amorphous InGaZnO4 (cooled at 3 K/ps), Ga atom (bonded to 4 O; 2.91 Å from the defect) at an O vacancy holding two H (charge 0; as two H on metals; the missing O was bonded to 2 In and 1 Ga; nearest metals Ga at 1.9 Å, In at 2.0 Å, In at 2.5 Å, Zn at 3.1 Å and Ga at 3.4 Å) by r2SCAN (remark: such values missed their lab check; a learned potential made the glass; the sign means little, as η is near 1) => quadrupole coupling C_Q of ⁷¹Ga 23.9 MHz, field-gradient asymmetry η 0.99